## La3SnSb2 in Immm, neutral Sn vacancy, 30-atom cell, from the pure elements
SOGGA results
remark: doubtful: it includes the strain energy of another functional's geometry
formation enthalpy: 1.33 eV

## Ti5Ru4Al in P4/mmm, (110) surface, 4.3 Å film
HSEsol results
computed band-gap energy: 0.00 eV